Calculated properties

DFT (r2SCAN) gives TiMgGa (space group P63/mmc, #194) a C33 of 194.7 GPa, a C44 of 77.88 GPa, a ν_VRH of 0.220, a longitudinal wave speed cL in a polycrystal of 6.164 km/s, a speed of sound (shear waves, polycrystal) of 3.694 km/s and a Debye temperature from elastic constants of 473.3 K.
r²SCAN+D3(BJ) predicts that TaNbS4 (space group P-3m1, #164) (2/2 superlattice) has a heat of formation of -1.3 eV atom⁻¹.
LDA (VWN) gives 1T-MnSe2 (space group P-3m1) a magnetization M of 0.9 μB per atom. Experimentally, MnSe2 (P-3m1) has a saturation moment per atom of 1.3 μB (monolayer, film, approximate, MBE-grown on GaSe-seeded GaAs).
DFT (r2SCAN) predicts that Ir2Ni4Al2C (space group P4/mmm, #123) has a volume of 12 Å^3/atom.
DFT (PBEsol) predicts that Cu2GeTeSe2 (space group Cmc21, #36) has a heat of formation of -0.2 eV atom⁻¹.
hybrid DFT (HSE06) predicts that hexagonal close-packed yttrium has a calculated VBM–CBM gap of 0.0 eV. In the lab, Y (P63/mmc) shows a band gap of 0 eV (α, a metal, no gap).
MS2 gives Rb2Pt3S4 (space group Fmmm, #69) a conduction-band effective mass of 0.89 m0.
DFT (PBEsol) predicts that Pd2TeSeS2 (space group P21, #4) (2/2 superlattice) has a conduction-band effective mass of 0.53 m0.